Simulation summary

We ran r2SCAN+rVV10 on the Nb<sub>2</sub>MnSi<sub>2</sub>(100) surface (space group P4/mbm, No. 127) (12.6-Å-thick slab) (remark: not the ground state) and found that its net magnetic moment is 0.63 μB per atom.
When Zr<sub>6</sub>MnBi<sub>2</sub> (space group P-62m, No. 189) is calculated with LDA, the density of states within about 0.4 eV of the Fermi level is 0.980 states/eV per atom, the spin polarisation near the Fermi level is -0.24 % and the largest spin moment on one atom is 0.523 μB.